DFT results

InAlAsSb (P3m1), ε_[11-20] = -1%, uniaxial by LDA => energy difference ΔE with respect to the unstrained lattice 0.579 meV/atom, uniaxial stress (tension positive) -0.685 GPa
Fe2Co2Ni (I4mm), under +3.6% shear between [110] and [001] by EAM (force field) => energy difference ΔE with respect to the unstrained lattice 5.581 meV/atom, shearing stress (τ) 4.381 GPa
Sn2CO2, sheet, biaxially strained in plane by +1.5% by r2SCAN => energy difference ΔE with respect to the unstrained lattice 3.624 meV/atom, average in-plane stress σ2D (+ tensile, − compressive) 1.735 N/m
Pt3PdGeSi3 (Pm), +1.5% biaxial strain in the (100) plane by SevenNet-0 (machine-learned potential) => energy difference ΔE with respect to the unstrained lattice 2.978 meV/atom, average of the two in-plane principal stresses (tension taken as positive) 2.013 GPa
W2PtNi (Pmmm), ε_biax = +1.5% in the (001) plane by r2SCAN (remark: doubtful) => energy difference ΔE with respect to the unstrained lattice 12.29 meV/atom
MnFeAl2 (P4/mmm), -1% uniaxial strain along [100] by PET-OMat-S (machine-learned potential) => energy difference ΔE with respect to the unstrained lattice 0.666 meV/atom, uniaxial stress (tension positive) -1.693 GPa
nordenskiöldine (CaB2SnO6), ε_biax = -0.5% in the (10-10) plane by CHGNet 0.3.0 (machine-learned potential) => energy difference ΔE with respect to the unstrained lattice 0.282 meV/atom, average of the two in-plane principal stresses (tension taken as positive) -0.769 GPa
InGa3As4 (P-43m), +2.4% biaxial strain in the (001) plane, other dimensions held by PBE+D3 (remark: doubtful: it includes the strain energy of another functional's geometry) => energy difference ΔE with respect to the unstrained lattice -0.181 meV/atom
GeSiN2O (P21), ε_biax = +1.5% in the (100) plane by PBE => energy difference ΔE with respect to the unstrained lattice 3.804 meV/atom, average of the two in-plane principal stresses (tension taken as positive) 3.305 GPa
Sn3SSe5 (P3m1), ε_biax = +1% in the (0001) plane by PBE+D3(BJ) => energy difference ΔE with respect to the unstrained lattice 1.736 meV/atom, average of the two in-plane principal stresses (tension taken as positive) 1.102 GPa
SrAl4 (I4/mmm), ε_[001] = -1.5%, uniaxial by PET-MAD-S 1.6 (machine-learned potential) => energy difference ΔE with respect to the unstrained lattice 1.382 meV/atom, uniaxial stress (tension positive) -1.300 GPa
VNbCP (P-6m2), ε_biax = -2.4% in the (10-10) plane by PET-MAD-S 1.6 (machine-learned potential) => energy difference ΔE with respect to the unstrained lattice 20.68 meV/atom, average of the two in-plane principal stresses (tension taken as positive) -11.34 GPa
CdZn3 (Pmm2), +1.6% uniaxial strain along [010], other dimensions held by MACE-MPA-0 (machine-learned potential) => energy difference ΔE with respect to the unstrained lattice 1.153 meV/atom, uniaxial stress (tension positive) 1.305 GPa
tetragonal strontium stannate, +2.25% [001] uniaxial strain, lateral dimensions fixed by PBEsol => energy difference ΔE with respect to the unstrained lattice 5.429 meV/atom, uniaxial stress (tension positive) 5.991 GPa
Cs2ScTlCl6 (Fm-3m), (001) in-plane biaxial strain of +1.6%, no out-of-plane cell relaxation by MACE-MPA-0 (machine-learned potential) => energy difference ΔE with respect to the unstrained lattice 2.607 meV/atom, average of the two in-plane principal stresses (tension taken as positive) 0.699 GPa
Fe5Ni3 (C222), (001) in-plane biaxial strain of +2%, no out-of-plane cell relaxation by SevenNet-0 (machine-learned potential) => energy difference ΔE with respect to the unstrained lattice 8.476 meV/atom, average of the two in-plane principal stresses (tension taken as positive) 5.831 GPa